Calculated properties

| Crystal | Symmetry | Case | Method | Remark | Result |
|---|---|---|---|---|---|
| molybdenum interstitial in amorphous Ge2As3Se5 | - | charge state 0, averaged over the lowest-energy site in each cell | DD-PBE0 on r2SCAN geometries | not checked against measurements; a learned potential made the glass; the guest binds to a flaw of the glass in some cells | solution energy (atomic Mo reference) -5.43 eV |
| Mo3Si | Pm-3n | Hf on Si's site | RPBE on r2SCAN geometries | not checked against measurements | dissolution energy of Hf with elemental bulk Hf and Si as reference states 2.13 eV |
| rhodium silicide | Pnma | osmium interstitial defect | optB86b-vdW on r2SCAN geometries | not checked against measurements; it pushes an atom of Rh off its site | solution energy of Os relative to bulk Os 3.45 eV |
| x = 1.75 composition of a-SiOₓ modeled by Si40O70 | - | one He atom, guest in the most stable position of one cell, its centre 3.12 Å from the nearest atom of the empty glass, nearest guest–host pair He–O at 3.12 Å | rev-vdW-DF2 on r2SCAN+rVV10 geometries | not checked against measurements; the glass is a bond-switching model; a structure isn't fully relaxed | solution energy E_sol (gas-phase reference, negative = bound) -0.05 eV |
| Ni2Al3 | P-3m1 | scandium substituting for nickel | RPBE on r2SCAN geometries | not checked against measurements; may not be converged with the cell's size | dissolution energy of Sc with elemental bulk Sc and Ni as reference states 3.11 eV |
| tungsten mononitride | Pm-3m | Br at a vacancy trap on the W sublattice, Br at W vacancy, 3 W and 7 N neighbours, host N displaced off lattice sites, vacancy formation included, Br from HBr releasing H2, elemental W reference | RPBE on rescaled r2SCAN geometries | not checked against measurements | energy of solution ΔE_sol (ZPE not included) 5.49 eV; E_sol incl. r2SCAN ZPE 5.50 eV |
| Ru2Al3 | I4/mmm | Os on Ru's site | RPBE on r2SCAN geometries | not checked against measurements | dissolution energy of Os with elemental bulk Os and Ru as reference states 0.53 eV |
| TiTaN2 | I4_1/amd | cadmium substituting for nitrogen, ordered alloy | PBEsol on r2SCAN geometries | not checked against measurements | solution energy of Cd relative to bulk Cd and N2 9.97 eV |
| an extra Y atom in organosilicate glass (SiCOH) with one methyl group to each Si | - | charge +1, Fermi level at mid-gap, mean over cells' lowest sites | PBEsol on r2SCAN geometries | not checked against measurements; the glass is a bond-switching model | solution energy referenced to bulk Y -0.61 eV; solution energy (atomic Y reference) -5.22 eV |
| molybdenum disilicide | I4/mmm | yttrium substituting for silicon, chemical-potential range limited by precipitation of the pure elements or by vacancies forming spontaneously, without other compounds as competing phases | optB86b-vdW on r2SCAN geometries | not checked against measurements; may not be converged with the cell's size | heat of solution of bulk yttrium at the Mo-rich limit 2.05 eV; heat of solution of bulk yttrium at the Si-rich limit 2.74 eV |
| nickel disilicide | Fm-3m | tin interstitial defect | DFT-r2SCAN | not checked against measurements; it pushes an atom of Si off its site | solution energy of Sn relative to bulk Sn 5.79 eV |
| tantalum carbide | Fm-3m | calcium substituting for tantalum, chemical-potential range limited by precipitation of the pure elements or by vacancies forming spontaneously, without other compounds as competing phases | PBEsol on r2SCAN geometries | not checked against measurements | heat of solution of bulk calcium at the Ta-rich limit 0.93 eV; heat of solution of bulk calcium at the C-rich limit 0.50 eV |
| W | Im-3m | Ar trapped at a vacancy, Ar next to 14 W, including the vacancy's formation, Ar taken from Ar gas | DFT-r2SCAN | not checked against measurements | energy of solution ΔE_sol (ZPE not included) 10.04 eV; heat of solution with zero-point correction 10.07 eV |
| an extra Li atom in amorphous TaC | - | relaxed from the largest voids, mean over sites | RPBE on r2SCAN geometries | not checked against measurements; a learned potential made the glass; the glass settled further at some sites; an estimate, as the glass settled further at some sites | solution energy referenced to bulk Li -0.87 eV |
| rhodium aluminide | Pm-3m | iron substituting for aluminum | PBEsol on r2SCAN geometries | not checked against measurements | dissolution energy of Fe with elemental bulk Fe and Al as reference states 2.04 eV |
| NiSi | Pnma | La on Ni's site, rich limits set by the pure elements or spontaneous vacancies, ignoring other compounds | PBEsol on r2SCAN geometries | not checked against measurements | heat of solution of bulk lanthanum at the Ni-rich limit 4.94 eV; heat of solution of bulk lanthanum at the Si-rich limit 3.76 eV |
| La2Si2O7 in the amorphous state | - | one H2 molecule, guest in the most stable position of one cell, its centre 2.55 Å from the nearest atom of the empty glass, nearest guest–host pair H–O at 2.25 Å | r2SCAN+rVV10 | not checked against measurements; a learned potential made the glass | solution energy E_sol (gas-phase reference, negative = bound) -0.05 eV; vibrational zero-point contribution to the solution energy E_sol 0.13 eV |
| amorphous CaMgSi2O6 | - | one N2 molecule, at one cell's lowest site, centred 2.71 Å from the nearest atom of the undisturbed glass, closest contact N to Mg 2.64 Å | r2SCAN on r2SCAN+rVV10 geometries | not checked against measurements; a learned potential made the glass | solution energy E_sol (gas-phase reference, negative = bound) -0.11 eV |
| x = 1.5 composition of a-SiOₓ modeled by Si44O66 | - | one NH3 molecule, guest in the most stable position of one cell, its centre 2.45 Å from the nearest atom of the empty glass, nearest guest–host pair N–Si at 2.10 Å | r2SCAN on r2SCAN+rVV10 geometries | not checked against measurements; the glass is a bond-switching model | solution energy E_sol (gas-phase reference, negative = bound) -0.45 eV |
| iridium monosilicide | Pnma | germanium substituting for silicon, chemical-potential range limited by precipitation of the pure elements or by vacancies forming spontaneously, without other compounds as competing phases | PBEsol on r2SCAN geometries | not checked against measurements | heat of solution of bulk germanium at the Ir-rich limit -0.66 eV; heat of solution of bulk germanium at the Si-rich limit 0.80 eV |
| Ta4N5 | I4/m | magnesium substituting for tantalum, chemical-potential range limited by precipitation of the pure elements or by vacancies forming spontaneously, without other compounds as competing phases | optB86b-vdW on r2SCAN geometries | not checked against measurements | heat of solution of bulk magnesium at the Ta-rich limit 0.30 eV; heat of solution of bulk magnesium at the N-rich limit -2.25 eV |
| rhodium interstitial in amorphous Nb2O5 | - | charge state 0, averaged over the lowest-energy site in each cell | DFT-r2SCAN | not checked against measurements; a learned potential made the glass; an electronic state is unsure; the glass settled further in some cells | solution energy referenced to bulk Rh 1.77 eV; solution energy (atomic Rh reference) -3.64 eV |
| platinum interstitial in amorphous Ni60Nb40 | - | largest-void insertion with ionic relaxation, mean of the per-site values | DFT-r2SCAN | not checked against measurements; a learned potential made the glass | solution energy referenced to bulk Pt -0.57 eV; solution energy at the transition state of the lowest-barrier hop (bulk Pt reference) 0.90 eV |
| niobium nitride | P-6m2 | cadmium interstitial defect | PBEsol on r2SCAN geometries | not checked against measurements; a structure wasn't relaxed in its final electronic state; a lower, disordered structure isn't counted; it pushes an atom of Nb off its site | solution energy of Cd relative to bulk Cd 13.83 eV |